{"formula": "AlN (aluminium nitride)", "case": "Hf-on-Al substitution paired with the Al vacancy, charge 0, spin 1, about Cs symmetry, nucleus: N with 3 Al at 1.87 to 1.89 Å, with the most spin, mean of 2 alike", "xc": "r²SCAN on HSE06 geometries", "remark": "in a test radical the isotropic part was over 25% off the all-electron value", "a_iso(¹⁴N) [MHz]": 25.6, "¹⁴N anisotropic hyperfine constant b (A∥ = a + 2b) [MHz]": 18.6}
{"formula": "GaN (gallium mononitride)", "case": "Ca-on-Ga substitution, charge +1, spin 1, about Cs symmetry, nucleus: N with 3 Ga at 1.96 to 1.98 Å and 1 Ca at 2.26 Å, with the most spin, mean of 2 alike", "xc": "r²SCAN on HSE06 geometries", "remark": "in a test radical the isotropic part was over 25% off the all-electron value", "a_iso(¹⁴N) [MHz]": 18.0, "¹⁴N anisotropic hyperfine constant b (A∥ = a + 2b) [MHz]": 13.3}